Computed values

Calculations on the CdCu2Zr(110) surface (space group No. 225) (6.8 Å film) with PW91 yield a work function of 4.09 eV.

Calculations on the (0001) surface of ilmenite NiTiO3 (space group R-3) (9.0 Å film) with DFT (LDA) yield a work function of 5.73 eV.